At the r²SCAN level, iridium-193 Mössbauer spectra of IrMn4Hf5 (space group #123) shows an isomeric shift of iridium referred to Ir metal of 1.18 mm/s.
According to r²SCAN, Hf2MgScN (space group #123) has a mean Sc Bader volume of 12.9 Å3, a mean Mg Bader volume of 6.6 Å3, a mean Hf Bader volume of 27.9 Å3 and a mean N Bader volume of 13.6 Å3.
According to r2SCAN+U+rVV10, Mn2CoO6 (space group #64) has a net spin moment of 0.8 μ_B/atom.
At the r2SCAN+rVV10 level, Sc2PBr2 (space group P-3m1) shows an interband imaginary permittivity ε″ at 3 eV of 2.3 and an interband imaginary permittivity ε″ at 5 eV of 5.5.